| Crystal | System | Theory | Remark | Result |
|---|---|---|---|---|
| the reaction HI* → H* + I* on Ru(0001) precovered with 1.3 PhEt per nm² | 1.59 nm² cell, PhEt: ethylbenzene | rev-vdW-DF2 | this method missed its lab check on clean surfaces' barriers | energy barrier for the surface reaction from the adsorbed initial state 0.18 eV; reverse reaction barrier with respect to separately adsorbed products 2.40 eV |
| the reaction RhO(MeCp)* → RhO* + (MeCp)* on Rh(100) | - | RPBE//rev-vdW-DF2 | a bond is so stretched that an adsorbate may be little more than its pieces | energy barrier for the surface reaction from the adsorbed initial state 0.69 eV |